Within PBEsol molecular dynamics, one impact of a neutral 25 eV C atom on clean m-HfO2(-111) (incident along the normal, aimed at a point 0.1 Å from the highest Hf atom, on a line that passes 1.69 Å from O at the top and 0.10 Å from Hf 0.9 Å below the top, slab at 0 K) (remark: not checked against measurements; one trajectory, not a mean) is found to have a maximum depth d_max of C below the topmost host atom (negative above it) of -0.25 Å and a maximum recoil energy of any slab atom of 5.78 eV.

the wet-etch step in which aqueous OH⁻ breaks the Al-N bond of the AlN cluster model AlCl2(H2O)-NHAl(OH)2(H2O) (3 further explicit waters, etchant at 1 mol/L, hydrolysis) was studied in ωB97M-V/SMD//B3LYP-D4 (remark: this method missed its lab check; the metal has fewer neighbors than in many solids, so may react far more easily than its film; the metal may hold too few waters; ωB97M-V's barriers on metals are below measured ones; forms with a further bridge, which can be much lower, were left out), where its Gibbs free energy barrier at 25 °C (largest rise from the reactants or any preceding minimum) equals 38.7 kJ mol⁻¹ and its log10(k_Eyring/s⁻¹) per bond at 25 °C with 1 mol/L etchant equals 6.0.

Within binary-encounter-Bethe (BEB) theory on G0W0 levels//ωB97X-D3(BJ), gaseous TeI3 (name: tellurium triiodide) (remark: not checked against measurements) is found to have a kiz (Maxwellian, Te = 2 eV) of 1.6e-15 m³/s, a kiz (Maxwellian, Te = 3 eV) of 1e-14 m³/s, a kiz (Maxwellian, Te = 5 eV) of 5.4e-14 m³/s and a kiz (Maxwellian, Te = 10 eV) of 2.2e-13 m³/s.

Co(CH3C(O)CC(CH3)O)(acac)* → Co(acac)* + CH3C(O)CC(CH3)O* on the Co/Si-terminated CoSi2(110) surface (acac: acetylacetonate) was studied in harmonic transition-state theory on optB88-vdW//rev-vdW-DF2 (remark: the same calculation in rev-vdW-DF2 missed its lab check on barriers; the surface itself rearranges; the barrier may be too low, as DFT didn't follow the whole path; the barrier may be far too high, as the path may not begin at the reactant's lowest pose), where its log10 of the reverse reaction rate per site in s⁻¹ at unit coverages and 300 °C equals -8.0.

An O atom (neighbours Ga at 1.88 Å (which has 4 O), In at 2.17 Å (5 O), In at 2.19 Å (6 O), In at 2.29 Å (6 O)) in In-Ga-O in the amorphous phase (In:Ga at. ratio 3:1) (defect-free, quenched sample 5) was studied in LAK ΔSCF on r²SCAN geometries (remark: not checked against measurements; a learned potential made the glass), where its core-electron binding energy shift ΔCEBE of O 1s from the O mean in the defect-free film equals 0.59 eV.

Within PBEsol, polar orthorhombic (Pca21) Hf0.75Zr0.25O2 with Al on 6.25% of the cation sites and compensating vacancies on 1.56% of the O sites (stress-free, one quasi-random Hf23Zr7Al2O63 cell, lowest unconstrained path found for polarization reversal in 32 formula units) (remark: not checked against measurements) is found to have a polarisation switching barrier of 31.3 meV per formula unit.

Within PBEsol, a perovskite CaTiO3/CaHfO3 (110) superlattice (1 and 1 cation planes in turn, stress-free, space group P21/c, pseudocubic axes a ≤ b, single domain at 0 K and fixed strain) (remark: the same calculation in r2SCAN+rVV10 missed its lab check; r2SCAN+rVV10 overestimates undoped CaTiO3's permittivity) is found to have a dielectric constant κ normal to the layers, averaged over the field range ±1 MV/cm of 35.1, a polarization change ΔP⊥ under 1 MV/cm applied normal to the layers of 3.02 μC/cm2 and a Wst (1 MV/cm, E ⊥ layers) of 1.51 J/cm³.

Within r²SCAN+rVV10 on rev-vdW-DF2 geometries, an ordered monolayer of the aminosilane C22H49NSi (O-H* + R-SiMe2(NMe2) → O-SiMe2R* + HNMe2, R = octadecyl) on hydroxylated wurtzite ZnO(0001), with 5.6 bridging OH per nm² (2.22 molecules per nm², 2 per cell) (remark: not checked against measurements; the polar slab has an unscreened field) is found to have a per-molecule reaction energy ΔEr (from the uncoated surface and gaseous reactant, ΔEr < 0 favorable) of -2.20 eV.

Si3Ge (P-4m2) with Zn on 2.08% of the Si sites (7.5×10²⁰ cm⁻³) (ordered alloy, periodic array of neutral dopants, site beside 2 Si and 2 Ge, at the undoped r2SCAN lattice, site symmetry mm2, no spin-orbit coupling) was studied in HSE06 on r²SCAN geometries (remark: not checked against measurements; another form is close in energy, and other methods may prefer it), where its ΔE on doping, lowest split VBM level (minority spin) equals -0.575 eV, its spectral weight of the lowest VBM-derived level (minority spin) equals 12 %, its energy shift on doping of the second-lowest component of the split valence band maximum in the minority-spin channel equals 0.275 eV, its share of the valence-band-edge spectral weight in its second-lowest split component (minority spin) equals 44 %, its shift on doping of the third-lowest level into which the valence band edge splits, minority spin equals 0.446 eV and its spectral weight fraction of the third-lowest component of the split valence band edge, minority spin equals 37 %.

A Rh_Nb center in Nb (Im-3m) was studied in r2SCAN (remark: the same calculation in PBEsol missed its lab check), where its diagonal component of the isotropic elastic dipole tensor, P11 = P22 = P33 (positive for lattice expansion) equals -6.1 eV.

Within DD-RSH-CAM, a Ca_B center in c-AsB (remark: this method missed its lab check) is found to have an acceptor level (0/1-) above Ev of 0.75 eV and an acceptor level (0/1-) below Ec of 1.05 eV.

An In atom (bonded to 5 O at 2.04 to 2.48 Å) in a-InGaZnO (In:Ga:Zn = 3:1:1) (defect-free, quenched sample 6) was studied in r2SCAN (remark: such values missed their lab check, which had only other elements; a learned potential made the glass), where its QCC C_Q for In-115 equals -353 MHz and its quadrupolar asymmetry parameter ηQ equals 0.86.